Calculated properties

When MnCo$_2$Ge$_2$ [P$\bar{3}$m1] is calculated with r²SCAN, the formation energy is -0.08 eV/atom. We ran r²SCAN on Ga2SiO5 [P-1] and found that its formation energy is -2.41 eV/atom. We ran r²SCAN on Sr$_3$CuNbN$_4$ [P2$_1$/c] (spin polarisation off) and found that its formation energy is -1.04 eV/atom. We ran r²SCAN+rVV10 on AgZn$_2$AlTe$_4$ [I$\bar{4}$2m] and found that its formation energy is -0.46 eV/atom. When CaCdO2 [R-3m] is calculated with r²SCAN+rVV10, the formation energy is -2.31 eV/atom. When Mg$_3$O$_2$ [I4/mmm] is calculated with r²SCAN, the formation energy is -2.16 eV/atom. We ran r²SCAN on Cd$_2$BeO$_3$ [C2/c] and found that its formation energy is -1.70 eV/atom. We ran r²SCAN+U on CaNiIn$_2$O$_5$ [P2/m] and found that its formation energy is -2.06 eV/atom.